We ran r²SCAN+rVV10 on the band of the umbrella of CH3 bonded to N (2 modes per cell) at the reacting site after the step Ge-H* + SiMe3(NMe2) → Ge-NMe2* + SiHMe3 on (2×1)-reconstructed Ge(100) surface with each dimer atom capped by a single H (cell covering 1.3 square nanometres) (remark: the product may have lower forms) and found that its position of the band's lowest-lying mode in the harmonic approximation is 1418 cm⁻¹ and its harmonic vibrational frequency of the band's highest mode is 1445 cm⁻¹.